First-principles data

am-SiO2 with a surface concentration of 4.1 Si-CH3 moieties per nm², surface Si atom (bonded to 3 O, and to O of the adsorbate; 1.5 Å below the adsorbate-free surface's top heavy atom) beside reacted O3 (split into CH3O (with CH3 from the slab, with no bond to the surface) and O2 (on C and Si)), areal coverage of 0.69 per square nanometer
functional: r2SCAN on r2SCAN+rVV10 geometries
remark: one small patch, and a learned potential made the glass; other products may be lower
Bader atomic charge q(Si) in the electronic ground state: 3.20 e
final-state partial charge on Si from Bader analysis, including the charge of the core hole: 3.42 e

clean Si(100)-p(2×2) with buckled dimers, surface Si atom (bonded to 3 Si, and to N of the adsorbate; 0.4 Å below the adsorbate-free surface's top heavy atom; one of 2 alike) beside intact adsorbed SiH(NMe2)3, areal coverage of 0.85 per square nanometer
functional: r2SCAN on r2SCAN+rVV10 geometries
remark: at best metastable, as a reacted form is lower
Bader atomic charge q(Si) in the electronic ground state: 0.22 e
final-state partial charge on Si from Bader analysis, including the charge of the core hole: -0.63 e
spread of the Si 2p3/2 initial-state shifts across like atoms (highest minus lowest): 0.07 eV